Computed values

r2SCAN+U+rVV10 gives K3Na3VCl8 [R-3m] a Curie Weiss temperature of -0.69 K.

DFT (r2SCAN) gives GdSiO [R-3m, no. 166] a Curie Weiss temperature of -48 K.

DFT (r2SCAN) predicts that K2AgCaF6 [P4/mmm, no. 123] has a Curie Weiss temperature of 292 K.

r2SCAN+U+rVV10 predicts that vanadium(IV) sulfate (V(SO4)2) [C2/m, no. 12] has a Curie Weiss temperature of -0.18 K.

r2SCAN+U gives Cs2AgFe3F12 [P-1, no. 2] a Curie Weiss temperature of -305 K.

DFT (r2SCAN) predicts that GdBN2 [R-3c, no. 167] has a Curie Weiss temperature of -21 K.

DFT (r2SCAN) predicts that Ca3RuN3 [P63/m, no. 176] (remark: With all its spins parallel, the crystal lies 17 meV per spin above this order in r2SCAN, which is far more than in the model. So its spins don't follow the model, and none of these values can be relied on) has a Curie Weiss temperature of 14 K.

DFT (r2SCAN) gives ZrTi3Zn [P-1] a Curie Weiss temperature of -3.7 K.